DFT results

When the aqueous cleavage of the In-O bond of In(OH)2(H2O)-OGa(OH)2(H2O) (a cluster model of an oxide of In, Ga, Zn or Sn, such as IGZO or ITO) by F⁻ (3 extra explicit H2O, [etchant] = 1 M, incoming ligand coordinates to the metal first) is calculated with B3LYP-D4/C-PCM (remark: this method missed its lab check; the metal has fewer neighbors than in many solids, so may react far more easily than its film; the metal may hold too few waters; ωB97M-V's barriers on metals are below measured ones; forms with a further bridge, which can be much lower, were left out), the ΔG at 25 °C from the lower to the upper of the two points defining the ωB97M-V barrier is 29.0 kJ mol⁻¹.